Simulation summary

Crystal, System, Functional, Remark, Result
a-HfO2 (6.7 OH/nm²), "reaction [C6H5O3P]H* + HfCl4 → [C6H5O3P]HfCl3* + HCl at a full inhibitor layer of phenylphosphonic acid (bound by PhPO3H2 + OH* → PC6H5O3* + H* + H2O; 3.3 per nm²), less one molecule per cell,, 10 Pa gas pressure, 1.19 nm² cell", transition-state theory on r2SCAN+rVV10, not checked against measurements; one patch of a glass that a learned potential made; with estimated vibrations, log10 of the desorption rate constant of the gaseous product in s⁻¹ at 250 °C 12.7; log10 of the reactive sticking coefficient at 250 °C 0.0
"Cu (111), bare", "reaction AlH3(NMe3) → AlH2(NMe3)* + H* (AlH3(NMe3) = trihydrido(trimethylamine)aluminium) at a full inhibitor layer of aniline (bound by aniline → C6H6N* + ½ H2; 5.4 per nm²), 10 Pa gas pressure, 1.48 nm² cell", transition-state theory on r2SCAN+rVV10, "not checked against measurements; a lower path may exist; from a constrained structure, not a true saddle; the final products' energy is unknown; with estimated vibrations", "log10(net TOF / s⁻¹) at 150 °C, without competing reactions -44.2; log10(net TOF / s⁻¹) at 250 °C, without competing reactions -35.8; log10(net TOF / s⁻¹) at 350 °C, without competing reactions -30.0"
pristine TiN(100), "reaction [C4H7O]* + HfCl4 → Cl* + [C4H7O]HfCl3* at a full inhibitor layer of butanal (bound by butanal → C4H7O* + ½ H2; 5.6 per nm²), less one molecule per cell,, 10 Pa gas pressure, 1.78 nm² cell", transition-state theory on r2SCAN+rVV10, "not checked against measurements; from a constrained structure, not a true saddle; in the adsorbed product the ligand only bridges to the surface; the rate leaves out the wait in a deeper state, so may be far too fast; the top may be a constrained point on the way into the layer; the top of the way in, as none of the reaction's own was located; with estimated vibrations", base-10 logarithm of the reverse rate coefficient in s⁻¹ at 250 °C -4.3
a-SiO2 (4.1 OH/nm²), "reaction O-H* + Al(iBu)3 → O-Al(iBu)2* + isobutane (Al(iBu)3 = triisobutylaluminium) at a full inhibitor layer of (dimethylamino)trimethylsilane (bound by SiMe3(NMe2) + H* → SiC3H9* + C2H7N; 2.8 per nm²), less one molecule per cell,, 1.45 nm² supercell", r2SCAN+rVV10, one patch of a glass that a learned potential made; the slab has a lower form, length of the reacting H–C bond in the transition-state structure 1.64 Å; length of the reacting Al–O bond in the transition-state structure 1.97 Å; length of the reacting O–H bond in the transition-state structure 1.10 Å; length of the reacting Al–C bond in the transition-state structure 2.11 Å
"Ru (0001), bare", "reaction [C6H5N]H* + Ru(acac)3 → [C6H5N]Ru(acac)2* + Hacac (Ru(acac)3 = tris(acetylacetonato)ruthenium) at a full inhibitor layer of aniline (bound by aniline → C6H6N* + ½ H2; 1.9 per nm²), 1.57 nm² supercell", rev-vdW-DF2//r2SCAN+rVV10, not checked against measurements, "reaction energy to the adsorbed products, relative to the separated reactants -0.56 eV; overall reaction energy, separated reactants to separated products -0.68 eV"
bare W(110), "reaction Mo(CO)6 → Mo(CO)6* (between the inhibitors) at a full inhibitor layer of (dimethylamino)dimethyl(octyl)silane (bound by SiMe2(nOct)(NMe2) → SiC11H26N* + CH3*; 1.3 per nm²), 1.48 nm² cell, gas at 10 Pa", transition-state theory on optB88-vdW//r2SCAN+rVV10, "not checked against measurements; from a constrained structure, not a true saddle; the inhibitors move aside, over an unknown barrier; the top may be a constrained point on the way into the layer; with estimated vibrations", "log10(net TOF / s⁻¹) at 150 °C, without competing reactions -0.2; log10(net TOF / s⁻¹) at 250 °C, without competing reactions -0.3; log10(net TOF / s⁻¹) at 350 °C, without competing reactions -0.3"
"Mo native oxide, modeled as a-MoO3 with 4.1 OH/nm²", "reaction [C4H10O3P]* + Ru(tmm)(CO)3 → [C4H10O3P]Ru(tmm)(CO)2* + CO (Ru(tmm)(CO)3 = tricarbonyl(trimethylenemethane)ruthenium) at a full inhibitor layer of butylphosphonic acid (bound by BuPO3H2 + OH* → PC4H10O3* + H2O; 3.4 per nm²), 1.46 nm² supercell", optB88-vdW//r2SCAN+rVV10, not checked against measurements; one patch of a glass that a learned potential made, "reaction energy to the adsorbed products, relative to the separated reactants 0.74 eV; overall reaction energy, separated reactants to separated products 0.93 eV"